Simulation summary

We ran LDA on the Zn-Sn-Bi compound ZnSnBi2 (space group I-42d) (uniaxially strained by -1.5% along [001]) and found that its theoretical band gap is 0.00 eV.